Calculated properties

Within RPBE//rev-vdW-DF2, the reaction Al(N(CH3)2)* → Al* + N(CH3)2* on Al/Cu-terminated η2-CuAl(001) (axes b < c < a) (remark: this method puts whole depositions too far uphill) is found to have a ΔE of reaction with adsorbates at infinite separation of 0.16 eV.
Within HSE06-D3(BJ)//r2SCAN+rVV10, the reaction CH3* + H* → CH4(g) (recombinative desorption) at facing atoms of two dimer rows (Ge-CH3 and Ge-H) on 2×1-reconstructed Ge(001), otherwise H-terminated (2.56 nm² cell) (remark: not checked against measurements) is found to have a ΔE$_{rxn}$ (separated products) of 1.39 eV, an energy of reaction to the adsorbed products (desorption not included) of 1.20 eV and a desorption energy of the gaseous product of 0.19 eV.